First-principles data

Interstitial Hf at the perfect screw dislocation in Si in Fd-3m (Burgers vector 1/2⟨110⟩, line along ⟨110⟩, core structure: glide set, reconstructed with a double period, one defect per 15.4 Å of line) was studied in r2SCAN meta-GGA (remark: this method missed its lab check), where its binding energy to the dislocation (positive if they attract, Fermi level 0.21 eV above the valence band) equals 1.54 eV and its binding energy to the dislocation (positive if they attract, Fermi level 0.57 eV above the valence band) equals 1.90 eV.